First-principles data

Mn3 Pt12 Ru1 (space group P4/mmm, No. 123) was studied in DFT (r2SCAN), where its 3d-projected local density of states at the Fermi level per eV per manganese atom equals 0.16, its 4d-projected local density of states at the Fermi level per eV per ruthenium atom equals 0.98 and its 5d-projected local density of states at the Fermi level per eV per platinum atom equals 0.74.